{"compound": "(001)-(2×1) surface of Si, clean away from the reaction site", "system": "reaction GeH2* → Ge* + H2(g) (elimination from an adsorbed fragment; the group's H leaves with one of its own H atoms) bridging neighbouring atoms of two dimers in one row (Si and Si), surface cell area 2.36 nm²", "method": "RPBE//r²SCAN+rVV10", "remark": "not checked against measurements; a state with two lone dangling bonds may have a lower, spin-polarized form", "reaction energy (to the separated products) [eV]": 0.36, "reaction energy (to the adsorbed products, before desorption) [eV]": 1.02}
{"compound": "V,N-codoped t-Hf0.5Zr0.5O2 (P42/nmc) with 6.25% V on the cation sublattice and 3.12% N on the anion sublattice", "system": "fully relaxed, single Hf15Zr15V2O62N2 SQS", "method": "r²SCAN+rVV10", "remark": "this method missed its lab check; the cell is held, and may deform if free", "mean static permittivity (at fixed strain)": 56.9, "lowest principal static permittivity (at fixed strain)": 19.7, "middle principal static permittivity (at fixed strain)": 62.1, "highest principal static permittivity (at fixed strain)": 88.9}
{"compound": "second transition state in the aqueous cleavage of the Ge-O bond of Ge(OH)3-OSiH3 (a cluster model of SiGe's oxide) by H2O2 (keeping its O-O bond)", "system": "3 further explicit waters, etchant at 1 mol/L, associative path; at this point: Ge-O breaks and H transfer", "method": "B3LYP-D4/C-PCM", "Ge-O distance (bond to the leaving group) [Å]": 2.084, "magnitude of the imaginary frequency [cm-1]": 437}
{"compound": "gaseous Mo(CO)5", "system": "name: pentacarbonylmolybdenum", "method": "binary-encounter-Bethe (BEB) theory on Hartree-Fock orbitals with an ωB97M-V threshold", "remark": "not checked against measurements; its ionization threshold is unsure; Hartree-Fock's electronic state may differ from DFT's", "total electron-impact ionization cross section at 70 eV [Å²]": 18.0, "total electron-impact ionization cross section at 100 eV [Å²]": 18.2, "total electron-impact ionization cross section at 200 eV [Å²]": 15.4, "total electron-impact ionization cross section at 500 eV [Å²]": 9.56, "total electron-impact ionization cross section at 1000 eV [Å²]": 5.93}
{"compound": "polar orthorhombic (Pca21) ZrO2 with Mo on 12.5% of the cation sites and compensating vacancies on 6.25% of the cation sites", "system": "stress-free, one quasi-random Zr26Mo4O64 cell", "method": "DFT-HSE06", "remark": "not checked against measurements; the polar phase is strongly distorted; uncertain, as one strain is very soft", "Hill bulk modulus [GPa]": 140, "Hill shear modulus [GPa]": 61}
{"compound": "RuAl", "space_group": "Pm-3m", "system": "interstitial B, under 1 bar each of B2H6 and H2, if no compound forms", "method": "DFT-r2SCAN", "remark": "not checked against measurements; beyond the dilute limit, so only a formal value", "log10 of the solubility in B atoms per host atom (400 °C)": -0.8, "log10 of the solubility in B atoms per host atom (800 °C)": 1.5}
{"compound": "bare a-HfO2", "system": "ligand transfer O* + SiF4 → O-SiF3* + F*, which hands F to a top Hf atom (originally bonded to 5 O), surface unit cell of 1.19 nm²", "method": "r²SCAN+rVV10", "remark": "a ligand has nearly transferred in the adsorbed state; one patch of a glass that a learned potential made", "zero-point correction to the adsorption energy before reaction [eV]": 0.03}
{"compound": "elementary step SiClI3* + * → SiI3* + Cl* on Mo3Si(110) with Si termination", "method": "rev-vdW-DF2", "remark": "this method missed its lab check; only an estimate, as no saddle converged; further bonds break past the saddle", "activation barrier from the adsorbed reactant [eV]": 0.57, "energy of the transition state relative to the gas-phase reactant [eV]": -1.87}